Calculated properties

formula; symmetry; system; method; work function [eV]
MgNi4P2 (magnesium nickel phosphide); No. 166; (11-20) face, 7.5 Å thick film; r2SCAN; 4.40
YCu3Ga2 intermetallic; No. 194; (10-10) face, 10.6 Å thick film; HSE06; 4.22
V3B4 (vanadium boride); No. 71; (010) face, 7.5 Å thick film; r2SCAN; 4.68
HfSn2S2Se4; -; As replacing S in a sheet, 1 of 6 replaced; r2SCAN; 6.29
(110) Ti2Nb2CN3 surface; No. 99; 8.7 Å thick film; HSE06; 2.97
ScAuZnAl intermetallic; -; (110) thin film, approximately 9 Å thick, with Hg on the outermost Zn sites; r2SCAN; 4.25
(100) LaRu2GeSi surface; No. 107; 4.2 Å thick film; r2SCAN; 4.06
Ti3Se4; C2/m; (010) surface, 8.7 Å film; optPBE-vdW; 4.60